Computed values

When Eu2O2(CN2) (space group P-3m1) is calculated with r2SCAN, the formation energy is -1.89 eV per atom.
When Pt₃PdLa₃ (space group Imm2, orthorhombic) is calculated with r2SCAN, the formation energy is -1.14 eV per atom.
When ZnEuIO₆ (space group P312, trigonal) is calculated with r2SCAN, the formation energy is -1.48 eV per atom.
When In₂Ni₄Sr₃ (space group C2/m, monoclinic) is calculated with r2SCAN, the formation energy is -0.17 eV per atom.
We ran r2SCAN on Pd₄Mg₂ScCa (space group R3̄m, rhombohedral) and found that its formation energy is -0.73 eV per atom.
When Ga₃PtY₃ (space group C2/m, monoclinic) is calculated with r2SCAN, the formation energy is -0.94 eV per atom.
We ran r2SCAN on RuTiY₂Si₂ (space group P4̄m2, tetragonal) and found that its formation energy is -0.81 eV per atom.
When Cu₁₂Hf (space group I4/mmm, tetragonal) is calculated with r2SCAN, the formation energy is 0.00 eV per atom.
We ran r2SCAN on PtNi₃La₂Ge₄ (space group P4̄m2, tetragonal) and found that its formation energy is -0.78 eV per atom.
We ran r2SCAN on RuFe₄Ta (space group F4̄3m, cubic) and found that its formation energy is -0.06 eV per atom.
We ran r2SCAN+rVV10 on Sr₂TeCl₂ (space group P3̄m1, trigonal) and found that its formation energy is -2.56 eV per atom.
We ran r2SCAN+rVV10 on LaBaI₅ (space group P2₁/m, monoclinic) and found that its formation energy is -1.85 eV per atom.
When Sr2MgPd3Ga4 (space group P-4m2) is calculated with r2SCAN, the formation energy is -0.63 eV per atom.
When RbK3Ag2As2 (space group Pm) is calculated with r2SCAN+rVV10, the formation energy is -0.48 eV per atom.
We ran r2SCAN+U on Li4Fe3V3Sb2O16 (space group P1) and found that its formation energy is -2.09 eV per atom.
We ran r2SCAN on GaBa₆N (space group R3̄, rhombohedral) and found that its formation energy is -0.25 eV per atom.
When Au₃Cs₂H₆ (space group C2/m, monoclinic) is calculated with r2SCAN, the formation energy is -0.19 eV per atom.
When NiZnGeO₄ (space group Cmcm, orthorhombic) is calculated with r2SCAN+U, the formation energy is -1.65 eV per atom.
We ran r2SCAN+U+rVV10 on InMnRbI₄ (space group P2₁/m, monoclinic) and found that its formation energy is -0.97 eV per atom.
We ran r2SCAN on Sn₆GaMg₅ (space group Cmmm, orthorhombic) and found that its formation energy is -0.03 eV per atom.
When MgNi2IrB (space group P4/mmm) is calculated with r2SCAN, the formation energy is -0.33 eV per atom.
When TcKP (space group P4/nmm, tetragonal) is calculated with r2SCAN+rVV10, the formation energy is -0.46 eV per atom.
We ran r2SCAN on GaHf₃CN (space group P3̄m1, trigonal) and found that its formation energy is -1.18 eV per atom.
We ran r2SCAN on Al₃Zn₄Sc₂ (space group Cmce, orthorhombic) and found that its formation energy is -0.31 eV per atom.
We ran r2SCAN+U on CoAcSbO₆ (space group C2, monoclinic) and found that its formation energy is -2.10 eV per atom.
We ran r2SCAN+rVV10 on La5In2Se2 (space group Cmce) and found that its formation energy is -1.24 eV per atom.
We ran r2SCAN on CdPd₅ (space group Cmmm, orthorhombic) and found that its formation energy is -0.20 eV per atom.
When SnFeRb₂Br₆ (space group Immm, orthorhombic) is calculated with r2SCAN+U+rVV10, the formation energy is -1.28 eV per atom.
When CuF₃ (space group Im3̄, cubic) is calculated with r2SCAN, the formation energy is -1.65 eV per atom.
We ran r2SCAN on Sn₄AlPt₃La₂ (space group P4̄m2, tetragonal) and found that its formation energy is -0.89 eV per atom.
When OsCuF₆ (space group P3̄1c, trigonal) is calculated with r2SCAN+U, the formation energy is -1.88 eV per atom.
When SnYRbTe₃ (space group P2₁/m, monoclinic) is calculated with r2SCAN+rVV10, the formation energy is -1.18 eV per atom.